First-principles data

Cs2PtCl3I3 [R3m] by GGA-PBEsol (remark: doubtful: it includes the strain energy of another functional's geometry) => E_form -1.31 eV per atom